First-principles data

r²SCAN gives barium strontium magnesium oxide (BaSr2Mg3O6) (C2, monoclinic) (+1.5% shear, axes [100] and [010]) an orientationally averaged effective hole mass (harmonic average) of 2.899 m0, a total energy per atom referenced to zero strain of 0.469 meV per atom and a shear stress of 0.633 GPa. optPBE-vdW gives TaMo8 intermetallic (I4/mmm, tetragonal) (biaxially strained by +1.5% in the (100) plane) an average volume per atom of 16.5 Å³/atom. BLYP gives MnP-type IrSi (Pnma) (+0.5% biaxial strain in the (001) plane) a calculated band gap of 0.00 eV. MACE-MPA-0 (machine-learned potential) predicts that Sc3Te2S2 (C2/m, monoclinic) (remark: without LO-TO splitting) has a highest-frequency Γ mode without LO–TO splitting of 267 cm-1. GGA-PBEsol predicts that Mn2Nb5 intermetallic (I4/mmm, tetragonal) has a calculated band gap of 0.00 eV. GGA-PBEsol predicts that Ba2Au3In4Ga intermetallic (P-4m2, tetragonal) has an average volume per atom of 25.6 Å³/atom. PET-OMat-S (machine-learned potential) gives MnFe14Si (Cmmm) a lowest ω_opt(Γ) (< 0 if imaginary) of 103.8 cm-1. LDA+SOC gives Re3Ir (Pm-3m) (+2% biaxial strain in the (001) plane) a calculated band gap of 0.00 eV.